{"compound": "Ga4TiO8", "space_group": "C2/m", "method": "HSE06", "ΔEf [eV atom⁻¹]": -2.25}
{"compound": "SrGaAsO", "space_group": "P6_3mc", "method": "r2SCAN", "mass density [g/cm^3]": 4.97, "energy relative to the most stable decomposition products [meV per atom]": -87, "crystal binding energy relative to isolated atoms [eV atom⁻¹]": 4.39}
{"compound": "Pd2Te", "space_group": "Pnma", "method": "r2SCAN", "rigidity modulus [GPa]": 17, "elastic modulus (E) [GPa]": 49}
{"compound": "La3BiS6", "space_group": "R-3", "method": "the RPA on formation and cohesion (on r2SCAN's orbitals)", "RPA-calculated E_form [eV atom⁻¹]": -1.84}
{"compound": "YFeAl", "space_group": "Imma", "method": "r2SCAN", "mass density [g/cm^3]": 5.09, "energy relative to the most stable decomposition products [meV per atom]": 50, "crystal binding energy relative to isolated atoms [eV atom⁻¹]": 4.40, "DOS at EF [per eV per atom]": 0.55}
{"compound": "Ta3Al2N", "space_group": "P4_132", "method": "PBEsol", "net magnetic moment μ [Bohr magnetons per atom]": 0.00}
{"compound": "SrCuTe2", "space_group": "P4/nmm", "method": "r2SCAN", "calculated energy band gap [eV]": 0.00}
{"compound": "Sc6IrO12", "space_group": "R-3", "method": "r2SCAN", "remark": "the magnetic order is undecided", "net magnetic moment μ [Bohr magnetons per atom]": 0.16}